At the hybrid DFT (HSE06) level, SrCa2Ga (space group P4/mmm) (remark: doubtful) shows an average electron speed at the Fermi level of 4.783 10⁵ m/s.

At the DFT (PBEsol) level, TiTaNbRh (space group F-43m) (remark: doubtful) shows an average electron speed at the Fermi level of 3.089 10⁵ m/s.